First-principles data

[r2SCAN] Ta₃Ti₂B₆ (Amm2, No. 38): net moment = 0.00 μB/atom
[r²SCAN+rVV10, harmonic] chalcopyrite SnBeAs₂: lowest optical phonon at Γ (negative if imaginary) by r2SCAN = 82 cm⁻¹, highest phonon at Γ without the LO shift by r2SCAN = 526 cm⁻¹, lowest phonon among the waves that double the cell (negative if imaginary) by r2SCAN = 60 cm⁻¹, most imaginary phonon (negative, or 0 if there is none) by r2SCAN = 0 cm⁻¹, top of the phonon spectrum by r2SCAN = 535 cm⁻¹, mean phonon frequency by r2SCAN = 240 cm⁻¹
[r2SCAN] RhMn₃As₄ (Pm, No. 6): net moment = 1.00 μB/atom
[PBEsol] Ti₃GeN₂ (101̄1) (P6₃/mmc, No. 194): surface energy = 1.86 J/m2
[r2SCAN] BaSrAlSbO6 (F-43m): shear modulus = 111 GPa, Young's modulus = 274 GPa
[HSE06] Al₂Cu₂Te₃S (C2, No. 5): theoretical band gap = 2.06 eV
[r2SCAN] PbCu2TeS2 (Cmc21): net moment = 0.00 μB/atom
[HSE06] Ba₂SrP₂O₈ (R3̄m, No. 166): theoretical least direct gap = 7.20 eV
[r²SCAN+rVV10, harmonic] Sc2PtSn (P21/m): lowest optical phonon at Γ (negative if imaginary) by r2SCAN = 74 cm⁻¹, highest phonon at Γ without the LO shift by r2SCAN = 266 cm⁻¹, lowest phonon among the waves that double the cell (negative if imaginary) by r2SCAN = 43 cm⁻¹, most imaginary phonon (negative, or 0 if there is none) by r2SCAN = 0 cm⁻¹, top of the phonon spectrum by r2SCAN = 288 cm⁻¹, mean phonon frequency by r2SCAN = 153 cm⁻¹
[r2SCAN] GdLa₃O (Pm3̄m, No. 221): theoretical band gap = 0.00 eV
[r2SCAN] Pd₇Fe₅ (C2/m, No. 12): largest atomic moment = 3.42 μB, magnetisation = 1.23 T, size of the spin polarisation at Fermi level = 61 %, lead of parallel spins over the best other order = 29 meV per magnetic atom
[the RPA on formation and cohesion (on r²SCAN's orbitals)] Ir₂Ca₂Si (C2/c, No. 15): cohesive energy by the RPA = 5.08 eV per atom, formation energy by the RPA = -0.669 eV per atom
[r2SCAN] Al₃Ni₂La (Cmcm, No. 63): shear modulus = 62 GPa, Young's modulus = 155 GPa
[r2SCAN] NdP5 (P21/m), (100) surface (remark: 4f levels left out): ionization energy = 4.04 eV
[r2SCAN] BiMgK (P4/nmm, No. 129): net moment = 0.00 μB/atom
[r2SCAN] AgCu₂Mn (Fm3̄m, No. 225): net moment = 0.00 μB/atom
[r²SCAN+rVV10] GaSiO3 (P-31m), (10-11) surface: surface energy = 1.38 J/m2
[r²SCAN+rVV10] Ca₂Ba₂Sb₂O (001) (I4/mmm, No. 139): surface energy = 0.39 J/m2
[r2SCAN] NiLaN (P4₂/mmc, No. 131): volume = 16.4 Å³/atom
[r2SCAN] NaCdAs (F-43m): net moment = 0.00 μB/atom
[r2SCAN] AlYTeO₆ (P3̄1c, No. 163): theoretical band gap = 4.48 eV
[r2SCAN] Ru₂Ba₃O₇ (I4/mmm, No. 139): density = 6.99 g/cm³, energy above competing phases = 10 meV/atom, cohesive energy = 5.41 eV/atom, states at Fermi level = 0.17 per eV per atom
[derived from the RPA on formation and cohesion (on r²SCAN's orbitals)] Hf₃SiO₈ (I4̄2m, No. 121): formation energy per O atom by the RPA = -5.34 eV
[r2SCAN] YPt2Si (Pnma): net moment = 0.00 μB/atom